Task: estimate the PBEsol ΔSCF on r²SCAN geometries result for a pair made of Te at a substitutional site and a F interstitial in diamond cubic silicon (charge +1, atom: Si with 3 Si at 2.34 to 2.35 Å and 1 Te at 2.60 Å, 2.6 Å from the defect) (remark: such values missed their lab check; one k-point can split like atoms by about 0.3 eV; the frozen core may make Si's shifts 10 to 20% too large).
Answer: Si 2p core-level shift relative to the perfect crystal 0.87 eV

Task: estimate the r²SCAN ΔSCF on HSE06 geometries result for a Si atom (bonded to 1 H at 1.49 Å and 3 Si at 2.34 to 2.39 Å; 0.9 Å into the Si from the interface) in a stack of SiO2 on (001) silicon (remark: atoms' shifts narrowly missed their lab check; one small model of the interface; the frozen core made Si's shifts 12% too large in test molecules).
Answer: core-level shift (CLS) of Si 2p from its mean binding energy at interior sites of the silicon layer 0.37 eV